DFT results

* C49 ZrSi2, single-crystalline, (110) top surface, I ∥ [001], specularity parameter p = 0 at all surfaces: r2SCAN + a Boltzmann size-effect model (remark: not checked against measurements; its bulk resistivity comes from a calculation that missed its lab check) resistivity at 295 K for a film thickness of 5 nm 31.5 μΩ·cm, resistivity at 295 K for a film thickness of 10 nm 22.4 μΩ·cm, resistivity at 295 K for a film thickness of 20 nm 17.3 μΩ·cm
* D022 Al3V, Al3Ti-type (D0_22) monocrystal with (101) top facet, current flow along [010], zero surface specularity: r2SCAN + a Boltzmann size-effect model (remark: not checked against measurements; its bulk resistivity comes from a calculation that missed its lab check) resistivity at 295 K for a film thickness of 5 nm 158 μΩ·cm, resistivity at 295 K for a film thickness of 10 nm 105 μΩ·cm, resistivity at 295 K for a film thickness of 20 nm 74.9 μΩ·cm
* orthorhombic ScRuSi, single-crystalline, (011) top surface, I ∥ [100], specularity parameter p = 0 at all surfaces: r2SCAN + a Boltzmann size-effect model (remark: not checked against measurements; its bulk resistivity comes from a calculation that missed its lab check) resistivity at 295 K for a film thickness of 5 nm 163 μΩ·cm, resistivity at 295 K for a film thickness of 10 nm 147 μΩ·cm, resistivity at 295 K for a film thickness of 20 nm 139 μΩ·cm
* NiAs-type IrSn, (10-10) single crystal, in-plane transport perpendicular to [-12-10], fully diffuse surface scattering (p = 0): r2SCAN + a Boltzmann size-effect model (remark: not checked against measurements; its bulk resistivity comes from a calculation that missed its lab check) resistivity at 295 K for a film thickness of 5 nm 34.3 μΩ·cm, resistivity at 295 K for a film thickness of 10 nm 25.7 μΩ·cm, resistivity at 295 K for a film thickness of 20 nm 20.7 μΩ·cm